First-principles data

Compound & Space group & Case & Functional & Remark & Calculated band gap [eV] \\
\hline
(100)-oriented Ir2Si surface & #62 & 13.1 Å slab & HSE06 & - & 0.00 \\
(11-20)-oriented Co4Pd surface & #166 & 7.6 Å slab & HSE06 & - & 0.00 \\
Pt3Au2 & - & (0001) thin film, thickness ≈ 12 Å, indexed as {111} in the underlying cubic cell, Pd substituted for the outermost Pt & PBEsol & - & 0.00 \\
(010)-oriented Ag3InSn2 surface & #63 & 4.3 Å slab & HSE06 & - & 0.00 \\
IrO3 & R-3c & (11-20) surface, 12.0 Å film & HSE06 & - & 0.00 \\
Ti2RuPtBi2 & I-42d & - & HSE06 & - & 1.31 \\
GaAlSe3 & Cc & - & r2SCAN & - & 1.97 \\
(010)-oriented Sc5TiAs6 surface & #12 & 11.4 Å slab & HSE06 & - & 0.00 \\
Ca2AsH & #129 & - & HSE03 & - & 1.31 \\
SnGeTe2 & Fdd2 & - & HISS+SOC & - & 0.66 \\
ε-dititanium nitride & #136 & - & HSE06 & - & 0.00 \\
(100)-oriented La2Sc2Bi2P surface & #139 & 9.7 Å slab & r2SCAN & - & 0.00 \\
SrPtIn2 & P21/m & - & r2SCAN & - & 0.00 \\
diyttrium carbide & - & (11-20) thin film, t ≈ 7 Å, outermost Y atoms replaced with Lu & LDA & - & 0.00 \\
In2PAs & #123 & - & HSE06 & - & 0.00 \\
(100)-oriented plutonium oxybromide surface & #129 & 8.1 Å slab & HSEsol & doubtful & 2.66 \\